Formula  Symmetry  System  Theory  Result
YAl2  P6/mmm, No. 191  +2% biaxial strain in (0001), no Poisson relaxation  PBEsol  near-Fermi-level density of states (DOS, window half-width ≈ 0.2 eV) 0.418 states/eV per atom; mean Fermi velocity ⟨vF⟩ 5.670 10⁵ m/s; average in-plane normal stress (+ tensile, − compressive) 3.866 GPa
Au7Ge  Fm-3m, No. 225  -  r2SCAN  near-Fermi-level density of states (DOS, window half-width ≈ 0.2 eV) 0.263 states/eV per atom
Co2C  Pnnm  +2.4% uniaxial strain along [100], other dimensions held  HSE06  near-Fermi-level density of states (DOS, window half-width ≈ 0.2 eV) 0.500 states/eV per atom; strain energy Es 6.088 meV atom⁻¹; uniaxial tensile stress (negative in compression) 9.206 GPa
TiNbAl  P63/mmc, No. 194  -  HSE06  near-Fermi-level density of states (DOS, window half-width ≈ 0.2 eV) 0.287 states/eV per atom
Y4ZnGe3  P4/mmm, No. 123  -  HISS  near-Fermi-level density of states (DOS, window half-width ≈ 0.2 eV) 0.535 states/eV per atom
TaCoGe  P4/nmm, No. 129  -  r2SCAN+SOC  near-Fermi-level density of states (DOS, window half-width ≈ 0.2 eV) 0.355 states/eV per atom
FeCuN  P4/nmm, No. 129  under 12 GPa pressure  r2SCAN  near-Fermi-level density of states (DOS, window half-width ≈ 0.2 eV) 0.508 states/eV per atom; spin polarization near the Fermi level -16.59 %; highest spin magnetic moment among all atomic sites 3.010 Bohr magnetons
TiIr  Cmmm, No. 65  ε_biax = +1.5% in the (001) plane  LDA  near-Fermi-level density of states (DOS, window half-width ≈ 0.2 eV) 0.820 states/eV per atom; mean Fermi velocity ⟨vF⟩ 3.485 10⁵ m/s
TaNi5  F-43m, No. 216  [111] axis strained uniaxially by -1.2%  MVS  near-Fermi-level density of states (DOS, window half-width ≈ 0.2 eV) 0.747 states/eV per atom
LaPt2Zn3  P6/mmm, No. 191  at the lattice parameters of SrPt2Zn3  r2SCAN+D3(BJ)  near-Fermi-level density of states (DOS, window half-width ≈ 0.2 eV) 0.430 states/eV per atom
NiBi2  C2/m, No. 12  under 1 GPa pressure  HSEsol  near-Fermi-level density of states (DOS, window half-width ≈ 0.2 eV) 0.354 states/eV per atom
Sc2BiS4  C2/m, No. 12  -  r2SCAN+SOC  near-Fermi-level density of states (DOS, window half-width ≈ 0.2 eV) 0.154 states/eV per atom
Hf2CN  Pmmn, No. 59  -  r2SCAN+SOC  near-Fermi-level density of states (DOS, window half-width ≈ 0.2 eV) 0.184 states/eV per atom
VRh2  Cmcm, No. 63  -  r2SCAN+rVV10  near-Fermi-level density of states (DOS, window half-width ≈ 0.2 eV) 1.042 states/eV per atom
Hf2Sn  Cmmm  -  r2SCAN+rVV10  near-Fermi-level density of states (DOS, window half-width ≈ 0.2 eV) 0.598 states/eV per atom
Zr4BN3  Pm-3m  -  PBEsol  near-Fermi-level density of states (DOS, window half-width ≈ 0.2 eV) 0.315 states/eV per atom; isotropic shear modulus μ (Hill approximation) 157.3 GPa; Young's modulus (Voigt–Reuss–Hill average) 387.5 GPa; elastic stiffness c11 503.2 GPa; elastic stiffness c12 109.6 GPa; elastic stiffness c44 135.3 GPa
Ti6Al2As  P-62m, No. 189  -  PBEsol  near-Fermi-level density of states (DOS, window half-width ≈ 0.2 eV) 0.852 states/eV per atom; isotropic shear modulus μ (Hill approximation) 63.46 GPa; Young's modulus (Voigt–Reuss–Hill average) 163.6 GPa; elastic stiffness c11 217.4 GPa; elastic stiffness c12 80.16 GPa; elastic stiffness c13 105.0 GPa
RuCuAl2  Cmme  -  HSE06  near-Fermi-level density of states (DOS, window half-width ≈ 0.2 eV) 0.347 states/eV per atom
B19 TiPd  -  ε_biax = -1.2% in the (100) plane  BEEF-vdW  near-Fermi-level density of states (DOS, window half-width ≈ 0.2 eV) 1.297 states/eV per atom; mean Fermi velocity ⟨vF⟩ 2.870 10⁵ m/s; strain energy Es 3.611 meV atom⁻¹; average in-plane normal stress (+ tensile, − compressive) -2.719 GPa
IrGa  Pnma, No. 62  -  LDA  near-Fermi-level density of states (DOS, window half-width ≈ 0.2 eV) 0.497 states/eV per atom
SrCa3Ge4  Cm, No. 8  uniaxial ε_[100] = +2%, ε⊥ = 0  PBEsol  near-Fermi-level density of states (DOS, window half-width ≈ 0.2 eV) 0.435 states/eV per atom; strain energy Es 2.969 meV atom⁻¹; uniaxial tensile stress (negative in compression) 1.801 GPa
MoFe3Si2  P4/mmm  -  LDA (VWN)  near-Fermi-level density of states (DOS, window half-width ≈ 0.2 eV) 0.585 states/eV per atom
Ta4Ti3  P6/mmm, No. 191  -  PBEsol  near-Fermi-level density of states (DOS, window half-width ≈ 0.2 eV) 1.464 states/eV per atom; isotropic shear modulus μ (Hill approximation) 25.15 GPa; Young's modulus (Voigt–Reuss–Hill average) 71.69 GPa; elastic stiffness c11 184.8 GPa; elastic stiffness c12 128.7 GPa; elastic stiffness c13 146.0 GPa
Ca2GaAl  R3m  on the lattice of Ba2GaAl  HSE06+D3(BJ)  near-Fermi-level density of states (DOS, window half-width ≈ 0.2 eV) 0.314 states/eV per atom; mean Fermi velocity ⟨vF⟩ 4.560 10⁵ m/s